Simulation summary

Within PBEsol, monoclinic Ag2Cs2KRbSb2 in Pm, monoclinic is found to have a compression modulus of 17 GPa.

orthorhombic Pb2S3Sr in Immm, orthorhombic was studied in HSE06 (remark: without LO-TO splitting), where its highest optical phonon frequency at Γ equals 217 cm-1.

Within vdW-DF-cx, monoclinic Ag3BiO6Tl2 in C2/m, monoclinic (+0.8% biaxial strain in the (100) plane) is found to have a cell volume per atom of 17.4 Å³ per atom.

Within LAK, cubic InSY3 in Pm-3m, cubic is found to have a cell volume per atom of 28.4 Å³ per atom.

tetragonal C5PbSi4 in I-4m2, tetragonal was studied in r2SCAN (remark: without LO-TO splitting), where its highest optical phonon frequency at Γ equals 873 cm-1.

rhombohedral CaSe (calcium selenide) in R3m, rhombohedral (on the lattice of SrSe) was studied in HSE06, where its calculated minimum direct band gap equals 3.091 eV. Measurements on unstrained CaSe (NaCl type, Fm-3m) find a smallest direct gap of 4.9 eV (single crystal, 2 K, direct gap at X point).

Within PBEsol, AcRhH6 in R-3m (-1% biaxial strain in the (0001) plane) (remark: without LO-TO splitting) is found to have a highest optical phonon frequency at Γ of 1951 cm-1.

tetragonal AgInLa6Zn4 in I4/mmm, tetragonal (+2.4% uniaxial strain along [001]) was studied in PBEsol (remark: without LO-TO splitting), where its highest optical phonon frequency at Γ equals 136 cm-1.

Ti6NbAlC4 in P-6m2 was studied in SOGGA, where its cell volume per atom equals 12.5 Å³ per atom.

Within MACE-MPA-0 (machine-learned potential), K2MnCl4Br2 in I4/mmm is found to have a ΔHf of -1.47 eV/atom.

trigonal As2LaNi2 in P-3m1, trigonal was studied in r2SCAN, where its calculated electronic band gap equals 0.00 eV.

Within HISS, HgZnSeTe in P3m1 is found to have a calculated electronic band gap of 0.49 eV.